Cu4MgSc5 (#123) by r²SCAN -> formation energy per atom -0.22 eV per atom
indium phosphide by r2SCAN+rVV10 -> pressure derivative of the band gap 81.2 meV/GPa, computed band gap volume deformation potential -5.75 eV, computed rate of change of the minimum vertical gap with the natural logarithm of volume -5.75 eV, inverse volume compressibility 70.8 GPa [experimental value: pressure slope of the gap 91 meV/GPa, bulk modulus 72.5 GPa]
Sc2Pd4GeSi (Amm2) by r²SCAN -> ħω_p 3.78 eV, square root of the mean-square Fermi velocity 4.71 ×10⁵ m/s, ρλ 18.2 ×10⁻¹⁶ Ω m², smallest principal plasma frequency 2.72 eV, largest intraband plasma frequency 5.18 eV, ρλ product along the best axis 10.5 ×10⁻¹⁶ Ω m²
ZnInGa5 (P4/mmm) by r²SCAN -> ħω_p 8.87 eV, square root of the mean-square Fermi velocity 13.0 ×10⁵ m/s, ρλ 8.47 ×10⁻¹⁶ Ω m², smallest principal plasma frequency 8.17 eV, largest intraband plasma frequency 9.21 eV, ρλ product along the best axis 8.00 ×10⁻¹⁶ Ω m²
K2PbSe2O8 (#166) by r²SCAN -> distance to the convex hull 0.0 meV/atom, cohesive energy per atom 3.82 eV per atom, density 4.78 g/cm^3, ΔH_f (incl. SOC) -1.310 eV per atom
UCdBa2O6 (#12) by r2SCAN shifted to the HSE06 gap -> lowest photon energy with direct absorption coefficient α_dir ≥ 1 μm⁻¹ 4.57 eV, computed onset energy in excess of the band gap E_g 0.93 eV, lowest photon energy with direct absorption coefficient α_dir ≥ 10 μm⁻¹ 5.18 eV, α_dir(589 nm) 0.00 per μm, limiting efficiency of a 0.5-micrometre-thick solar cell based on the direct absorption spectrum 0.1 %
MoNF3 (P-1) by r2SCAN+rVV10 -> m_e* (8° from [110]) 28 m_0
SrNi2As2O8 (#148) by r2SCAN+U -> elastic shear modulus 45.6 GPa, Young's modulus of elasticity 113 GPa, Poisson's ratio ν 0.24, density 5.11 g/cm^3, inverse volume compressibility 60.0 GPa, Ranganathan–Ostoja-Starzewski anisotropy index 1.2